First-principles data

crystal	case	functional	remark	result
bare W(110)	pentakis(dimethylamido)tantalum adsorbed on a full inhibitor layer of butanethiol (bound by BuSH → C4H9S* + ½ H2; 6.1 per nm²), 1.48 nm² cell, gas at 10 Pa	transition-state theory on r2SCAN+rVV10	not checked against measurements; with estimated vibrations	log10 of the fractional coverage of physisorbed or chemisorbed intact molecules in equilibrium with the gas at 250 °C, not counting reactions -11.4
TiN(111) with a full monolayer of O at the next-layer N lattice sites and 1/3 ML H bonded to O	bis(acetylacetonato)dioxomolybdenum adsorbed, 1.62 nm² cell, gas at 10 Pa	transition-state theory on optB88-vdW//r2SCAN+rVV10	not checked against measurements; includes a rearrangement of the surface	log10 of the fractional coverage of physisorbed or chemisorbed intact molecules in equilibrium with the gas at 250 °C, not counting reactions -0.2
amorphous HfO2 with 6.7×10¹⁴ OH/cm²	(cyclopentadienyl)tris(dimethylamido)hafnium adsorbed on a full inhibitor layer of 1-hexyne (bound by BuCCH + OH* → C6H9* + H2O; 5.0 per nm²), less one molecule per cell,, 1.19 nm² cell, gas at 10 Pa	transition-state theory on r2SCAN+rVV10	not checked against measurements; one patch of a glass that a learned potential made; with estimated vibrations	log10 of the fractional coverage of physisorbed or chemisorbed intact molecules in equilibrium with the gas at 250 °C, not counting reactions -7.8
hydroxylated α-cristobalite SiO2(101) (4.9 single silanols/nm²)	MoCl5 adsorbed on a full inhibitor layer of (dimethylamino)trimethylsilane (bound by SiMe3(NMe2) + H* → SiC3H9* + C2H7N; 2.5 per nm²), less one molecule per cell,, 1.63 nm² cell, gas at 10 Pa	transition-state theory on optB88-vdW//r2SCAN+rVV10	not checked against measurements; with estimated vibrations	log10 of the fractional coverage of physisorbed or chemisorbed intact molecules in equilibrium with the gas at 400 °C, not counting reactions -6.2
bare ruthenium(0001)	bis(ethylcyclopentadienyl)ruthenium adsorbed on a full inhibitor layer of hexanethiol (bound by HexSH → C6H13S* + ½ H2; 5.7 per nm²), less one molecule per cell,, 1.57 nm² cell, gas at 10 Pa	transition-state theory on optB88-vdW//r2SCAN+rVV10	not checked against measurements; with estimated vibrations	log10 of the fractional coverage of physisorbed or chemisorbed intact molecules in equilibrium with the gas at 250 °C, not counting reactions -7.0
amorphous Al2O3 with 7.2×10¹⁴ OH/cm²	WOCl4 adsorbed on a full inhibitor layer of aniline (bound by aniline + OH* → C6H6N* + H2O; 4.5 per nm²), 1.11 nm² cell, gas at 10 Pa	transition-state theory on r2SCAN+rVV10	not checked against measurements; one patch of a glass that a learned potential made; the slab has a lower form; with estimated vibrations	log10 of the fractional coverage of physisorbed or chemisorbed intact molecules in equilibrium with the gas at 400 °C, not counting reactions -9.9
amorphous TiO2 with 4.1 OH per nm², carrying the product of O-H* + Mo(cht)(CO)3 → O-Mo(CO)3(cht·H)*	H2 adsorbed, 1.46 nm² cell, gas at 10 Pa	transition-state theory on HSE06-D3(BJ)//r2SCAN+rVV10	not checked against measurements; one patch of a glass that a learned potential made	log10 of the fractional coverage of physisorbed or chemisorbed intact molecules in equilibrium with the gas at 250 °C, not counting reactions -8.6
Si(100)-(2×1), with one H on each dimer atom, carrying the product of Si-H* + Ru(EtCp)(dmpd) → Si-Ru(EtCp)* + Hdmpd	H2 adsorbed, 1.18 nm² cell, gas at 10 Pa	transition-state theory on optB88-vdW//r2SCAN+rVV10	not checked against measurements; the reference surface relaxed to a lower form	log10 of the fractional coverage of physisorbed or chemisorbed intact molecules in equilibrium with the gas at 250 °C, not counting reactions -4.6
bare copper(111)	tricarbonyl(trimethylenemethane)ruthenium adsorbed on a full inhibitor layer of butanoic acid (bound by nPrCOOH → C4H7O2* + ½ H2; 6.1 per nm²), less one molecule per cell,, 1.48 nm² cell, gas at 10 Pa	transition-state theory on optB88-vdW//r2SCAN+rVV10	not checked against measurements; with estimated vibrations	log10 of the fractional coverage of physisorbed or chemisorbed intact molecules in equilibrium with the gas at 250 °C, not counting reactions -9.3
β-Si3N4(0001) with Cl and NH coverages of 6.0 and 6.0 nm⁻²	tetrakis(ethylmethylamido)hafnium adsorbed, 1.50 nm² cell, gas at 10 Pa	transition-state theory on HSE06-D3(BJ)//r2SCAN+rVV10	not checked against measurements	log10 of the fractional coverage of physisorbed or chemisorbed intact molecules in equilibrium with the gas at 250 °C, not counting reactions -8.1
bare molybdenum(110)	MoF6 adsorbed on a full inhibitor layer of (dimethylamino)trimethylsilane (bound by SiMe3(NMe2) → SiC5H14N* + ½ H2; 2.0 per nm²), 1.54 nm² cell, gas at 10 Pa	transition-state theory on rev-vdW-DF2//r2SCAN+rVV10	not checked against measurements; with estimated vibrations	log10 of the fractional coverage of physisorbed or chemisorbed intact molecules in equilibrium with the gas at 400 °C, not counting reactions 0.0
amorphous MoO3 with 4.1 OH per nm² (a model of molybdenum's native oxide)	bis(ethylcyclopentadienyl)ruthenium adsorbed on a full inhibitor layer of ethanol (bound by EtOH + OH* → C2H5O* + H2O; 3.4 per nm²), less one molecule per cell,, 1.46 nm² cell, gas at 10 Pa	transition-state theory on HSE06-D3(BJ)//r2SCAN+rVV10	not checked against measurements; one patch of a glass that a learned potential made; the adsorbed precursor is ionized, so this holds only at about one per cell; with estimated vibrations	log10 of the fractional coverage of physisorbed or chemisorbed intact molecules in equilibrium with the gas at 250 °C, not counting reactions -2.8
clean TiC (100) facet	tetrakis(dimethylamido)hafnium adsorbed on a full inhibitor layer of butanethiol (bound by BuSH → C4H9S* + H*; 2.5 per nm²), less one molecule per cell,, 1.21 nm² cell, gas at 10 Pa	transition-state theory on r2SCAN+rVV10	not checked against measurements; crowded by its periodic images; with estimated vibrations	log10 of the fractional coverage of physisorbed or chemisorbed intact molecules in equilibrium with the gas at 250 °C, not counting reactions 0.0
monoclinic ZrO2(-111), hydroxylated (4.5 bridging OH per nm²)	bis(acetylacetonato)dioxomolybdenum adsorbed, 1.33 nm² cell, gas at 10 Pa	transition-state theory on HSE06-D3(BJ)//r2SCAN+rVV10	not checked against measurements; includes a rearrangement of the surface	log10 of the fractional coverage of physisorbed or chemisorbed intact molecules in equilibrium with the gas at 250 °C, not counting reactions 0.0